Calculated properties

Calculations on Hf on Al's site next to Mg on Al's site in wurtzite AlN (P63mc) (charge +1, spin 1/2, about Cs symmetry, nucleus: N with 4 Al at 1.89 to 1.90 Å, 2.89 Å from the atom with the most spin) with DD-PBE0 on HSE06 geometries yield an isotropic ¹⁴N hyperfine coupling a of 2.52 MHz, an axial ¹⁴N hyperfine coupling b (A∥ = a + 2b) of 3.50 MHz, a quadrupole coupling eQVzz/h of ¹⁴N of 0.43 MHz and a net spin on the atom (in its Voronoi cell) of 0.062 electrons.